Computed values

Task: estimate the harmonic transition-state theory on rev-vdW-DF2 result for the elementary step Zn(C2H5)2F* + * → Zn(C2H5)F* + C2H5* on Ru(0001) (remark: this method missed its lab check on barriers).
Answer: log10 k_fwd (s⁻¹) at 200 °C 12.2, log10 k_fwd (s⁻¹) at 300 °C 12.3, log10 k_fwd (s⁻¹) at 400 °C 12.4 and lg(k_rev/s⁻¹) at 300 °C, site-normalised, unit coverages 6.8

Q: What does harmonic transition-state theory on r2SCAN+rVV10//rev-vdW-DF2 give for SiCl4* dissociation to SiCl3* + Cl* at the (110) surface of molybdenum (remark: the same calculation in rev-vdW-DF2 missed its lab check on barriers; the saddle is mainly another motion than the bond's breaking; further bonds break past the saddle)?
A: The log10 k_fwd (s⁻¹) at 200 °C is 11.9, the log10 k_fwd (s⁻¹) at 300 °C is 12.0, the log10 k_fwd (s⁻¹) at 400 °C is 12.0, the lg(k_rev/s⁻¹) at 300 °C, site-normalised, unit coverages is -13.4 and the log10 of the reactive sticking coefficient at 300 °C is 0.0.